First-principles data

crystal; space group; case; method; remark; result
Ca2MnNi3As4; C222; -; r2SCAN; -; "unit cell dimension a 5.850 angstrom; unit-cell parameter b 5.852 angstrom; cell parameter along the c axis 9.847 angstrom"
CoPtNi3Al3; P4mm; -; PET-OMat-S (machine-learned potential); -; lowest Γ-point phonon frequency excluding acoustic modes (imaginary reported as negative) 88.91 cm⁻¹
ordered In0.125Ga0.375Al0.5N; P1; neutral In_i defect, 32-atom cell, from the pure elements; r2SCAN; -; E_f 9.93 eV
ordered ZnS0.5Te0.5; Cm; neutral V_Zn defect (site 5 of 6), 36-atom cell, from the pure elements; BEEF-vdW; doubtful: it includes the strain energy of another functional's geometry; E_f 2.58 eV